{"formula": "dissociation of adsorbed MoO2(acac) into adsorbed MoO2 and adsorbed acetylacetonate on the (111) surface of Mo", "case": "acac: acetylacetonate", "xc": "rev-vdW-DF2", "remark": "this method missed its lab check; an earlier saddle may be higher; no saddle, and the path may rise further", "E_max(proposed path) − E(adsorbed reactant) [eV]": 0.55}
{"formula": "reaction Al(C2H5)2(Cp)* → Al(C2H5)2* + (Cp)* on Al/Ni-terminated NiAl(110)", "xc": "r2SCAN+rVV10//rev-vdW-DF2", "remark": "the same calculation in rev-vdW-DF2 missed its lab check; no saddle was found on the path", "E_max(proposed path) − E(adsorbed reactant) [eV]": 0.20, "peak energy of the proposed reaction pathway with respect to the gaseous reactant [eV]": -1.52}